Simulation summary

Formula  Symmetry  Method  Calculated Eg [eV]
OsRb2O2Br4  I4/mmm, No. 139  HSE06  2.88
In2MgGeO6  R3, No. 146  HSE06  3.76
WZrCaO6  P-31c, No. 163  HSE06  5.02
UCu2Na2Se4  C2/m, No. 12  HSE06  1.74
IrFeZnO6  P-31c, No. 163  HSE06  1.22
Bi5Sn2In5  C2/m, No. 12  r2SCAN+rVV10  0.00
YPSe  Pnma  HSE06  0.34
YInF6  Fm-3m  HSE06  8.29
V2N  Pbcn  HSE06  0.00
UFrF6  R-3, No. 148  r2SCAN+U  3.03
V4TlO10  P-1, No. 2  HSE06  1.69
AlAu3Pd6  P21/m, No. 11  HSE06  0.00
W2BiEuO9  Pnma, No. 62  r²SCAN  0.35
AmMn2Sr3O8  Amm2, No. 38  HSE06  0.00
C4H3NO4S4  P21/c, No. 14  HSE06  2.01
SrCoP2O8  P-1, No. 2  HSE06  0.97
SrBa2Li4As4  Immm, No. 71  HSE06  0.56
MnAg2KBr8  P-1, No. 2  HSE06  0.14
ZnFeO5As  P212121, No. 19  HSE06  3.58
Ta2SrN4  Cmcm, No. 63  HSE06  1.15
ScNaFr2Cl6  Fm-3m, No. 225  r2SCAN+rVV10  4.40
GaNaSbH  P3m1, No. 156  HSE06  1.43
IrRu5Hf6  Immm, No. 71  r²SCAN  0.00
PuPb2Tl3Te6  C2/m, No. 12  HSE06  0.00